formula, system, theory, remark, "difference of the Ta 4f binding energy from that of gaseous TaF5 (the solid's counted from the Fermi level, and the gas's from the vacuum level) [eV]", core-level Ta 4f binding-energy shift (relative to the mean line inside the electrode without the defect) [eV], initial-state part of the Ta 4f shift (relative to the mean line inside the electrode without the defect) [eV], final-state (screening) part of the Ta 4f shift (relative to the mean line inside the electrode without the defect) [eV]
amorphous SiO2 between TaN(001) electrodes with 4.0 more O per nm², Ta atom (bonded to 5 N at 2.18 to 2.34 Å; 1.9 Å from the defect's centre; 4.4 Å into the electrode from the electrode's other outer plane) at an N vacancy (4.4 Å into the electrode from the electrode's outer plane) in a stack, PBEsol ΔSCF on r²SCAN geometries, atoms' shifts narrowly missed their lab check; one small model of the interface, -11.76, -0.40, -0.47, 0.07